Computed values

Formula, Space group, Method, Remark, Result
CsScSeTe, R3m, GGA-PBEsol, -, harmonic average of the effective mass of holes over crystal directions 0.366 m₀; Hill-averaged shear modulus GH 20.39 GPa; VRH Young's modulus 51.52 GPa; elastic tensor component C11 59.62 GPa; elastic tensor component C12 22.62 GPa
PtS6SnZr, No. 8, r2SCAN+D3(BJ), -, harmonic average of the effective mass of holes over crystal directions 0.879 m₀
ordered Si0.1Ge0.9, No. 8, GGA-PBEsol, doubtful: the gap is so narrow that the bands may be inverted, harmonic average of the effective mass of holes over crystal directions 0.036 m₀
Ga4HgP4Se, No. 160, optB86b-vdW, -, harmonic average of the effective mass of holes over crystal directions 0.231 m₀
Cs2PbSSe3Zn2, No. 8, r2SCAN+rVV10, -, harmonic average of the effective mass of holes over crystal directions 0.992 m₀
SeTe6Zn7, No. 160, DFT-LDA, -, harmonic average of the effective mass of holes over crystal directions 0.197 m₀
Mg4ZnO5, I4/mmm, TASK, -, harmonic average of the effective mass of holes over crystal directions 0.851 m₀
S3Se2TeZn6, No. 156, r2SCAN+rVV10, -, harmonic average of the effective mass of holes over crystal directions 0.325 m₀
Ba2HgP2, No. 139, r²SCAN, -, harmonic average of the effective mass of holes over crystal directions 0.446 m₀
Li3Lu2ScSe6, P-31m, mBJ, -, harmonic average of the effective mass of holes over crystal directions 0.475 m₀
K4Pd2SO5, Cm, GGA-PBEsol, doubtful, harmonic average of the effective mass of holes over crystal directions 1.764 m₀
Al2INaS3, No. 8, optB88-vdW, doubtful, harmonic average of the effective mass of holes over crystal directions 0.762 m₀
CaMg2P2, No. 164, MN15-L, -, harmonic average of the effective mass of holes over crystal directions 0.427 m₀
ordered BaAl0.5In1.5O4, No. 143, r²SCAN, -, harmonic average of the effective mass of holes over crystal directions 1.014 m₀; highest zone-center phonon frequency of the computed cell 909.3 1/cm
Mg6S5Se, No. 164, GGA-PBEsol, -, harmonic average of the effective mass of holes over crystal directions 0.504 m₀; Hill-averaged shear modulus GH 52.68 GPa; VRH Young's modulus 128.2 GPa; elastic tensor component C11 145.6 GPa; elastic tensor component C12 40.53 GPa
ordered LiIn0.5Ga0.5Se2, No. 82, r²SCAN, -, harmonic average of the effective mass of holes over crystal directions 0.532 m₀